First-principles data

GGA-PBEsol gives rutile TiO2 with 1 Zn_Ti and 1 V_O per 12-f.u. cell (zero-stress geometry in Pm, lowest-energy atomic arrangement found, directions of the perfect rutile cell, taking a ≤ b) (remark: the same calculation in r2SCAN+rVV10 missed its lab check; the cell is polar, so this may be a frozen ferroelectric's response; undoped rutile TiO2 comes out much too soft) a polar soft-mode frequency ωSM along a of 77 cm^-1, a soft-mode frequency along the b axis of 77 cm^-1, a soft-mode frequency ωs in the c direction of 33 cm^-1, a fraction of the a-axis ionic permittivity due to the soft mode of 0.16, a fractional soft-mode contribution to ε_ion along b of 0.16 and a soft-mode fraction of the ionic dielectric constant along c of 0.45.
rev-vdW-DF2//r2SCAN+rVV10 gives the reaction Hf(NMe2)4 → C8H23HfN4* + H* (by C-H scission; Hf(NMe2)4 = tetrakis(dimethylamido)hafnium) at a full inhibitor layer of (dimethylamino)trimethylsilane (bound by SiMe3(NMe2) → SiC5H14N* + ½ H2; 2.0 per nm²), less one molecule per cell, on bare cobalt(0001) (in-plane cell area 1.47 nm²) (remark: not checked against measurements; an unconfirmed saddle) a transition-state energy relative to the separated reactants of -0.41 eV and an activation energy from the adsorbed state of 0.61 eV.
harmonic transition-state theory on rev-vdW-DF2 gives the reaction Ru(C2H5)Cp(CO)2* + H* → RuCp(CO)2* + C2H6* on Ru(0001) (remark: this method missed its lab check on barriers) a lg(kf/s⁻¹) at 200 °C, site-normalised, unit coverages of 1.2, a lg(kf/s⁻¹) at 300 °C, site-normalised, unit coverages of 3.3, a lg(kf/s⁻¹) at 400 °C, site-normalised, unit coverages of 4.9 and a common logarithm of the rate constant of the back reaction in s⁻¹ per site, at 300 °C and unit coverages of -5.8.
transition-state theory on r2SCAN+rVV10 predicts that the reaction Si-Si + H2 → Si-H + H-Si of one molecule with one Si-Si bond in amorphous SiC:H with a hydrogen content of 42 at.% (simulation cell Si40C44H60) (at one 2.4 Å bond picked as typical, with the attacked Si bonded to 3 C and 1 Si, and the leaving Si to 1 H, 1 C and 2 Si at angles of 106°, 107° and 115° to the bond) (remark: not checked against measurements; the glass is a bond-switching model; other bonds change too; the highest of 2 saddles; a higher saddle may lie on the way; no tunnelling or back reaction) has a decadic logarithm of the kinetic prefactor in s⁻¹ with the zero-point vibrational term at 900 °C of 10.2.
r2SCAN+rVV10 gives Ba-substituted polar orthorhombic ZrO2 with Ba on 6.25% of cation sites and 3.12% of the O sites vacant to compensate it (ε_biax = -2%, (001) film, one Zr30Ba2O62 SQS, monodomain, axes: 1 long, 3 along P (P = 0 in fluorite)) (remark: not checked against measurements) a second-order elastic constant C44 of 85 GPa, a second-order elastic constant C55 of 86 GPa and a second-order elastic constant C66 of 117 GPa.
HSE06 on r2SCAN+rVV10 geometries predicts that HfO2 in the polar orthorhombic Pca2_1 structure with Y replacing 3.12% and Gd replacing 3.12% of the cations, charge-balanced by vacancies on 1.56% of the O sites (zero stress, single Hf30YGdO63 SQS, homogeneous polarization switching via Pbcm, O ions crossing the cation planes) (remark: 4f levels left out) has a theoretical band gap Eg (at the transition state) of 4.83 eV.
RPBE-D3//r2SCAN+rVV10 gives atomic H adsorbed on Ge(111), with one H on each top Ge atom (coverage 0.80 per nm², reacted: H2 (with H from the surface, unbound)) (remark: not checked against measurements; other products may be lower) a reactive adsorption energy E_ads vs. gas-phase adsorbate (more negative = stronger binding) of -1.63 eV.
r2SCAN+rVV10 gives the etch step (*O)3Si(OH) + HF(g) → (*O)3SiF + H2O(g) (HF replacing OH, with a neighbouring group of the surface as the proton's relay) on α-quartz SiO2(10-10) with 7.6 vicinal silanols per nm² (A_cell = 1.31 nm²) a theoretical electronic gap of the starting thin slab model, counting surface states of 6.44 eV and a theoretical Eg (thin slab with surface states, after the step, any gaseous product desorbed) of 6.22 eV.